DFT results

According to PET-OMat-S+D3(BJ) (machine-learned potential), SbPN2Cl4 (space group Cm) has a volume of 24.7 Å³ per atom.
According to MACE-MPA-0 (machine-learned potential), VTiNbO6 (space group Cm, no. 8) ((001) plane strained biaxially by +1.5%) has a volume of 12.3 Å³ per atom.
At the PBE level, BaCaTi2O6 (space group Amm2, no. 38) ((001) plane strained biaxially by -1%) shows a volume of 12.4 Å³ per atom.
At the MACE-MPA-0 (machine-learned potential) level, GaAlO3 (space group Cm) (-2% biaxial strain in the (001) plane) shows a volume of 10.0 Å³ per atom.